DFT results

Crystal; Symmetry; Case; Method; Remark; Result
InTaF6; P1; -; DFT-r2SCAN; signs depend on the cell's orientation; "NLO coefficient d13 -0.05 pm/V; NLO coefficient d23 0.03 pm/V; NLO coefficient d11 0.02 pm/V; NLO coefficient d14 0.00 pm/V"
MgCo3MnO8; C2; calculated at 300 K; r²SCAN+U; -; "median free path of the heat carriers 43 nm; median v_g (heat carriers) 4.9 km/s; τ_median of heat-conducting phonons 8.9 ps"
ordered HgTe0.2S0.8; P3m1; -; r²SCAN+rVV10; -; N(E_F) including spin-orbit coupling 0.05 per eV per atom
Bi2Sn2Te5; P-3m1; at 300 K; r²SCAN+rVV10; -; "cubic anharmonic force as a percentage of the harmonic force at classical thermal displacements 22; percentage of the inverse lifetime of heat-carrying phonons due to four-phonon collisions 15; wave-like tunneling share of κ_L in percent 6"